Simulation summary

formula  space group  method  result
cubic RuSeS  #198  r2SCAN  mean Bader charge (Ru) 0.54 e; mean Bader charge (Se) -0.09 e; mean Bader charge (S) -0.44 e
C3H3N5O4  P21/c  r2SCAN+rVV10  mean Bader basin volume (C) 7.1 Å³; mean Bader basin volume (H) 5.0 Å³; mean Bader basin volume (O) 15.8 Å³; mean Bader basin volume (N) 10.5 Å³
tetragonal TiFeRh6  #123  r2SCAN  nearest neighbours (Rh–Rh) 2.66 Å; nearest neighbours (Fe–Rh) 2.67 Å; nearest neighbours (Ti–Rh) 2.69 Å
orthorhombic ErAcO3  #62  r2SCAN  volume 16 Å³ per atom
orthorhombic YCu2Si  #63  r2SCAN  formation energy -0.5 eV per atom
monoclinic SrCaLa2S4  #10  r2SCAN+rVV10  width of hyperbolic range 0.00 eV; mean interband ε2 from 800 to 2500 nm 3.3
tetragonal LaY3Cu4  #123  r2SCAN  wavelength (dip in reflectance) 450 nm; reflectance (dip in reflectance) 34 %
tetragonal SrSnN2  #122  r2SCAN shifted to the HSE06 gap  theoretical onset above band gap 0.05 eV; onset of direct absorption at 10 per μm 3.37 eV; direct absorption at 589 nm 0.00 per μm; efficiency of an ideal solar cell 0.5 μm thick by direct absorption 16.6 %
orthorhombic CsRbTlBi  #44  r2SCAN+rVV10  plasma frequency 0.46 eV; rms Fermi velocity 1.72 ×10⁵ m/s; resistivity times mean free path 425 ×10⁻¹⁶ Ω m²; lowest plasma frequency 0.31 eV; highest plasma frequency 0.54 eV; resistivity times mean free path along best axis 322 ×10⁻¹⁶ Ω m²
BaLaScO4  I4mm  r2SCAN shifted to the HSE06 gap  refractive index at 589 nm (across c) 2.06; refractive index at 589 nm (along c) 2.11
cubic MgTiNiIr  #216  r2SCAN  colour CIELAB (L*) 74; colour CIELAB (a*) 3; colour CIELAB (b*) -2; colour CIELAB (C*) 3
Na4La3CeSe8  R-3m  r2SCAN+rVV10  formation energy -2.0 eV per atom